Within MACE-MPA-0 (machine-learned potential), PdPtGe2 (space group #26) is found to have a shear modulus (Hill average) of 42.24 GPa, a Young's modulus (Hill average) of 114.2 GPa, a highest zone-centre vibration of the computed cell of 213.3 cm⁻¹, a Poisson's ratio (Hill average) of 0.351, a longitudinal speed of sound in a polycrystal of 4.069 km/s and a transverse speed of sound in a polycrystal of 1.947 km/s.